Simulation summary

LaPtSb [No. 216], no spin / DFT (r2SCAN) / modulus of rigidity 28 GPa / Young's modulus 75 GPa
Tb3NiAl5 [P-62m] / DFT (r2SCAN) / modulus of rigidity 59 GPa / Young's modulus 142 GPa
Ni6Si2As [P-62m] / DFT (PBE) / modulus of rigidity 58.4 GPa / Young's modulus 158 GPa
Ta2TcRu [Fm-3m] / DFT (r2SCAN) / modulus of rigidity 122 GPa / Young's modulus 320 GPa
LiB6 [Cmmm] / DFT (PBE) / modulus of rigidity 156 GPa / Young's modulus 364 GPa
CsRhBr₃ [No. 221], no spin / DFT (r2SCAN) / modulus of rigidity 25 GPa / Young's modulus 63 GPa
CuGaI₄ [No. 82] / DFT (r2SCAN) / modulus of rigidity 7 GPa / Young's modulus 17 GPa
PdAu₂Ga₆ [No. 139] / DFT (r2SCAN) / modulus of rigidity 18 GPa / Young's modulus 50 GPa
EuYbAg₂Sb₂ [No. 156] / DFT (r2SCAN) / modulus of rigidity 29 GPa / Young's modulus 74 GPa
Ni₂ZrAl [No. 225] / DFT (r2SCAN) / modulus of rigidity 35.9 GPa / Young's modulus 100 GPa
Cd₂VO₃(PO₄) [No. 8] / r²SCAN+U / modulus of rigidity 35 GPa / Young's modulus 94 GPa
SrThZn₄Si₄ [No. 123] / r²SCAN+rVV10 / modulus of rigidity 35 GPa / Young's modulus 92 GPa
NbWMo [Fmm2] / DFT (r2SCAN) / modulus of rigidity 106 GPa / Young's modulus 279 GPa
NiC6I2 [R-3m] / r²SCAN+rVV10 / modulus of rigidity 43 GPa / Young's modulus 107 GPa
EuPdZn [Pnma] / DFT (r2SCAN) / modulus of rigidity 22 GPa / Young's modulus 60 GPa
BaP₂N₄ [No. 182] / DFT (r2SCAN) / modulus of rigidity 87 GPa / Young's modulus 220 GPa
CsAg₂As [No. 129] / DFT (r2SCAN) / modulus of rigidity 10 GPa / Young's modulus 25 GPa
LaCuGa [No. 62] / r²SCAN+rVV10 / modulus of rigidity 33 GPa / Young's modulus 84 GPa
YRh₈ [No. 139] / DFT (PBE) / modulus of rigidity 93 GPa / Young's modulus 241 GPa
geikielite (MgTiO3) [R-3] / DFT (r2SCAN) / modulus of rigidity 95 GPa / Young's modulus 242 GPa
Ni7Be3Zn2 [P4/mmm] / DFT (r2SCAN) / modulus of rigidity 94 GPa / Young's modulus 243 GPa
KBaNb₂O₆ [No. 225] / DFT (r2SCAN) / modulus of rigidity 114 GPa / Young's modulus 285 GPa
Ni₅CuSiAs₂ [No. 38] / DFT (r2SCAN) / modulus of rigidity 36 GPa / Young's modulus 100 GPa
NiRuP [No. 216] / DFT (r2SCAN) / modulus of rigidity 100 GPa / Young's modulus 265 GPa
Ta5Ga3 [I4/mcm] / DFT (r2SCAN) / modulus of rigidity 90.6 GPa / Young's modulus 235 GPa
dicobalt trioxide [No. 60] / r²SCAN+U / modulus of rigidity 181.9 GPa / Young's modulus 448 GPa
GdYZr3N5 [R3m] / DFT (r2SCAN) / modulus of rigidity 144 GPa / Young's modulus 355 GPa
NbPt₂ [No. 63], no spin / DFT (PBE) / modulus of rigidity 93 GPa / Young's modulus 245 GPa
ReB2-type WB2 [P63/mmc], no spin / DFT (PBE) / modulus of rigidity 260 GPa / Young's modulus 611 GPa
antifluorite K2O [Fm-3m] / r²SCAN+rVV10 / modulus of rigidity 15.5 GPa / Young's modulus 40.4 GPa
Na₂Nb₃B₁₄ [No. 191] / DFT (PBE) / modulus of rigidity 133 GPa / Young's modulus 322 GPa
Tm3Mg [Fm-3m] / DFT (PBE) / modulus of rigidity 14 GPa / Young's modulus 38 GPa